Calculated properties

An In atom (neighbours O at 2.06, 2.16, 2.18 and 2.29 Å; nearest metal Zn at 3.00 Å; 2.11 Å from the defect) with the most spin in its sphere at an O vacancy (charge +1; the missing O was bonded to 3 In and 1 Zn; nearest metals Zn at 2.0 Å, In at 2.1 Å, In at 2.6 Å, In at 3.1 Å and Zn at 3.6 Å) in amorphous indium gallium zinc oxide with an atomic ratio of In:Ga:Zn = 4:2:3 was studied in LAK on r2SCAN geometries (remark: a learned potential made the glass; it may ionize in a larger cell; this form is never the stable one in HSE06), where its net s spin on the atom (in its PAW sphere) equals 0.091 electrons, its net p spin on the atom (in its PAW sphere) equals 0.050 electrons and its net d spin on the atom (in its PAW sphere) equals 0.006 electrons.
Within HSE06 on r2SCAN geometries, an H atom (neighbours Zn at 1.69 Å (which has 4 O), In at 1.94 Å (5 O); nearest O at 2.39 and 2.48 Å) at an O vacancy holding one H (charge 0; as H on metal; the missing O was bonded to 1 In, 1 Ga and 1 Zn; nearest metals Zn at 1.7 Å, In at 2.1 Å, Ga at 2.5 Å, Zn at 3.2 Å and Zn at 3.5 Å) in InGaZnO<sub>4</sub> (amorphous, quench rate = 270 K/ps) (remark: a learned potential made the glass; this form is never the stable one in HSE06) is found to have a net s spin on the atom (in its PAW sphere) of 0.002 electrons.
Within HSE06 on r2SCAN geometries, a Ga atom (neighbours O at 1.85, 1.87, 1.95 and 1.96 Å; H at 2.00 Å; nearest metal Ga at 3.12 Å; 1.83 Å from the defect) at an O vacancy holding one H (charge 0; as H on metal; the missing O was bonded to 3 Ga; nearest metals Ga at 1.8 Å, Ga at 2.0 Å, Ga at 2.6 Å, Ga at 2.7 Å and Ga at 3.0 Å) in amorphous Ga2O3 (remark: a learned potential made the glass; it may ionize in a larger cell; this form is never the stable one in HSE06) is found to have a net s spin on the atom (in its PAW sphere) of 0.014 electrons, a net p spin on the atom (in its PAW sphere) of 0.009 electrons and a net d spin on the atom (in its PAW sphere) of 0.001 electrons.
An O atom (neighbours Ga at 1.85 Å (which has 4 O), Ga at 1.86 Å (5 O), Zn at 2.05 Å (4 O); H at 2.14 Å; 2.14 Å from the defect) at interstitial H (charge 0; as H on metal; nearest metals Zn at 1.8 Å, Ga at 2.7 Å, Zn at 2.9 Å, In at 2.9 Å and In at 3.2 Å) in amorphous indium gallium zinc oxide with an atomic ratio of In:Ga:Zn = 1:1:2 was studied in LAK on r2SCAN geometries (remark: a learned potential made the glass; the structure isn't a minimum in HSE06; this form is never the stable one in HSE06), where its net s spin on the atom (in its PAW sphere) equals 0.006 electrons and its net p spin on the atom (in its PAW sphere) equals 0.077 electrons.
Within LAK on r2SCAN geometries, an O atom (neighbours Ga at 1.84 Å (which has 4 O), Ga at 1.93 Å (4 O), Ga at 1.95 Å (4 O); 2.48 Å from the defect) at an O vacancy (charge +1; the missing O was bonded to 1 In and 2 Ga; nearest metals In at 1.9 Å, Ga at 1.9 Å, Ga at 2.3 Å, Ga at 3.1 Å and Ga at 3.7 Å) in amorphous In-Ga oxide (In:Ga = 1:2) (remark: a learned potential made the glass; this form is never the stable one in HSE06) is found to have a net s spin on the atom (in its PAW sphere) of 0.009 electrons and a net p spin on the atom (in its PAW sphere) of 0.046 electrons.
Within DFT-r2SCAN, an O atom (neighbours Zn at 1.99 Å (which has 4 O), In at 2.03 Å (4 O), In at 2.33 Å (4 O), In at 2.38 Å (6 O); 3.02 Å from the defect) at an O vacancy (charge +1; the missing O was bonded to 3 In; nearest metals In at 2.1 Å, In at 2.3 Å, In at 3.0 Å, Zn at 3.4 Å and Zn at 3.4 Å) in amorphous indium gallium zinc oxide with an atomic ratio of In:Ga:Zn = 3:1:2 (remark: a learned potential made the glass; it may ionize in a larger cell; this form is never the stable one in HSE06) is found to have a net s spin on the atom (in its PAW sphere) of 0.010 electrons and a net p spin on the atom (in its PAW sphere) of 0.087 electrons.
A Zn atom (neighbours O at 1.90, 1.90 and 2.11 Å; nearest metal Ga at 2.89 Å; 2.04 Å from the defect) at an O vacancy (charge +1; the missing O was bonded to 2 Ga and 1 Zn; nearest metals Ga at 1.8 Å, Zn at 2.0 Å, Ga at 2.7 Å, Ga at 3.2 Å and Ga at 3.7 Å) in amorphous Ga-Zn oxide (Ga:Zn = 5:1) was studied in HSE06 on r2SCAN geometries (remark: a learned potential made the glass; this form is never the stable one in HSE06), where its net s spin on the atom (in its PAW sphere) equals 0.023 electrons, its net p spin on the atom (in its PAW sphere) equals 0.028 electrons and its net d spin on the atom (in its PAW sphere) equals 0.006 electrons.
Within DFT-r2SCAN, an O atom (neighbours Ga at 1.79 Å (which has 3 O), Ga at 1.83 Å (4 O), Zn at 2.10 Å (5 O); 3.11 Å from the defect) at an O vacancy (charge +1; the missing O was bonded to 1 Ga and 3 Zn; nearest metals Zn at 2.1 Å, Zn at 2.2 Å, Zn at 2.5 Å, Ga at 2.5 Å and Ga at 3.1 Å) in amorphous indium gallium zinc oxide with an atomic ratio of In:Ga:Zn = 1:3:6 (remark: a learned potential made the glass; this form is never the stable one in HSE06) is found to have a net s spin on the atom (in its PAW sphere) of 0.005 electrons and a net p spin on the atom (in its PAW sphere) of 0.065 electrons.
Within HSE06 on r2SCAN geometries, an O atom (neighbours Ga at 1.86 Å (which has 4 O), In at 2.10 Å (5 O), In at 2.20 Å (6 O); 2.3 Å from the defect) at interstitial H (charge 0; as H on metal; nearest metals In at 2.2 Å, In at 2.6 Å, Ga at 2.6 Å, In at 2.7 Å and In at 3.0 Å) in amorphous In-Ga-Zn oxide (In:Ga:Zn = 4:1:1) (remark: a learned potential made the glass; the structure isn't a minimum in HSE06; this form is never the stable one in HSE06) is found to have a net s spin on the atom (in its PAW sphere) of 0.003 electrons and a net p spin on the atom (in its PAW sphere) of 0.055 electrons.
Within HSE06 on r2SCAN geometries, an O atom (neighbours Ga at 1.83 Å (which has 3 O), Ga at 1.89 Å (5 O), Ga at 1.99 Å (5 O); 2.93 Å from the defect) at an O vacancy (charge +1; the missing O was bonded to 3 Ga; nearest metals Ga at 1.8 Å, Ga at 1.8 Å, Ga at 2.1 Å, Ga at 3.6 Å and Ga at 3.7 Å) in amorphous In-Ga mixed oxide with a molar In-to-Ga ratio of 1:5 (remark: a learned potential made the glass; this form is never the stable one in HSE06) is found to have a net s spin on the atom (in its PAW sphere) of 0.006 electrons and a net p spin on the atom (in its PAW sphere) of 0.055 electrons.
Within DFT-r2SCAN, a Ga atom (neighbours O at 1.84, 1.85, 1.87 and 1.88 Å; nearest metal In at 3.00 Å; 2.71 Å from the defect) at interstitial H (charge 0; as H on metal; nearest metals In at 2.2 Å, Ga at 2.7 Å, Ga at 2.9 Å, Zn at 3.0 Å and Zn at 3.0 Å) in amorphous indium gallium zinc oxide with an atomic ratio of In:Ga:Zn = 1:3:2 (remark: a learned potential made the glass; this form is never the stable one in HSE06) is found to have a net s spin on the atom (in its PAW sphere) of -0.001 electrons, a net p spin on the atom (in its PAW sphere) of -0.003 electrons and a net d spin on the atom (in its PAW sphere) of 0.000 electrons.